DFT results

quartz (silica) in P3₂21, #154, H–S complex (Hᵢ–S_{O}), charge -1, C1 symmetry, local vibrational mode: the only one, mainly a stretch of Si-H by DFT (r2SCAN) -> single-mode anharmonic fundamental ν_01 2179 1/cm, first overtone ν_02 (anharmonic) 4305 1/cm, anharmonic fundamental ν_01 after H → D isotopic substitution 1573 1/cm, frequency ratio r = ω_H/ω_D including anharmonicity 1.385, relative anharmonic shift from the harmonic wavenumber -2.5 %
a-InGaZnO₄ model prepared by cooling at 270 K/ps, O atom (bonded to 2 In and 1 Ga at 1.91 to 2.10 Å), quenched structure 4, no defects by DFT (r2SCAN) (remark: such values missed their lab check; a learned potential made the glass) -> C_Q(¹⁷O) 4.90 MHz, EFG tensor asymmetry 0.48